When Sr₂ZrTiO₆ (P2₁/c, no. 14) is calculated with r2SCAN, the net magnetization is 0.00 μB/atom.
We ran r2SCAN on Na₂AgAs (Cmcm, no. 63) and found that its net magnetization is 0.00 μB/atom.
We ran r2SCAN+rVV10 on caesium hexachloroplumbate(IV) (Cs₂PbCl₆) (Fm3̄m, no. 225) and found that its net magnetization is 0.00 μB/atom.
We ran PBEsol on Mg₂TiRu₂ (I4/mmm, no. 139) and found that its net magnetization is 0.00 μB/atom.